DFT results

Q: What does r²SCAN give for RbNdTa2O6 [R-3m] (remark: 4f moments left out)?
A: The magnetic moment is 0.00 μB/atom.

Task: estimate the r²SCAN result for Mn3IrBe [P4mm].
Answer: magnetic moment 0.00 μB/atom

Q: What does r²SCAN give for PtIr2O6 [P4_2/mnm]?
A: The magnetic moment is 0.15 μB/atom.

Task: estimate the r2SCAN+rVV10 result for Bi3SbTe6 [R3m].
Answer: magnetic moment 0.00 μB/atom

Q: What does r2SCAN+U give for Al2TiO4 [Fd-3m] (remark: the magnetic order is undecided)?
A: The magnetic moment is 0.29 μB/atom.

Q: What does r²SCAN give for Y4Ge [I4/mmm]?
A: The magnetic moment is 0.00 μB/atom.

Q: What does r²SCAN give for Cu2Ga2O5 [Cmc21]?
A: The magnetic moment is 0.00 μB/atom.

Q: What does r2SCAN+U give for LiCoBr2F [P21/m] (remark: the magnetic order is undecided)?
A: The magnetic moment is 0.30 μB/atom.

Q: What does r2SCAN+rVV10 give for NiCuAuSe [Cmmm]?
A: The magnetic moment is 0.00 μB/atom.

Task: estimate the r2SCAN+U result for Ni2TiSiO6 [R3].
Answer: magnetic moment 0.00 μB/atom

Task: estimate the r2SCAN+rVV10 result for Bi2PtO6 [Pna2_1].
Answer: magnetic moment 0.00 μB/atom

Task: estimate the r2SCAN+rVV10 result for Bi2PdHfSe6 [P2_1/c].
Answer: magnetic moment 0.00 μB/atom

Task: estimate the r²SCAN result for MgIr2Zn5 [Amm2].
Answer: magnetic moment 0.00 μB/atom

Q: What does r2SCAN+U give for Zn3CoO4 [Pmc2_1]?
A: The magnetic moment is 0.00 μB/atom.

Task: estimate the r²SCAN result for Na2SnOsO6 [P-1].
Answer: magnetic moment 0.00 μB/atom

Q: What does r²SCAN give for Gd2RuO5 [P42/m] (remark: the magnetic order is undecided)?
A: The magnetic moment is 0.00 μB/atom.

Q: What does r²SCAN give for Ti4Mn2C5As [P63/mmc]?
A: The magnetic moment is 0.00 μB/atom.

Q: What does r²SCAN give for Ba3HfSe5 [P4/mbm]?
A: The magnetic moment is 0.00 μB/atom.

Task: estimate the r2SCAN+U result for Cs2BaU2O7 [I4/mmm].
Answer: magnetic moment 0.00 μB/atom

Task: estimate the r2SCAN+rVV10 result for Ag2Zn2S3 [F222].
Answer: magnetic moment 0.00 μB/atom

Q: What does r²SCAN give for Ti3C [Pbcn]?
A: The magnetic moment is 0.00 μB/atom.

Task: estimate the r2SCAN+rVV10 result for Mn3RuGaSb5 [R3m] (remark: the magnetic order is undecided).
Answer: magnetic moment 1.12 μB/atom

Q: What does r²SCAN give for Y2Rh2Hg3Zn5 [Pm]?
A: The magnetic moment is 0.00 μB/atom.

Q: What does r2SCAN+rVV10 give for RuIr2O7 [P-1]?
A: The magnetic moment is 0.00 μB/atom.